Calculated properties

Formula & Symmetry & System & Functional & IP [eV] \\
\hline
PdLiH & P4/mmm, No. 123 & (110) surface, 3.9 Å film & HSE06 & 4.7 \\